DFT results

Formula, Space group, Theory, Remark, Result
MnLaSi2(150), Cmcm, r2SCAN meta-GGA, "on (150), nearest to Mn", r2SCAN activation energy for H2 dissociation from the gas phase 0.213 eV; r²SCAN co-adsorption energy of adjacent H2 fragments 0.09 eV; r2SCAN saddle-point energy for H2 dissociation 0.21 eV
Pd5Mg2Sb(201), Pbam, "the study of a molecule's splitting in DFT (r²SCAN, on a path from the gas that only a learned potential relaxed)", on (201), r2SCAN activation energy for H2 dissociation from the gas phase 0 eV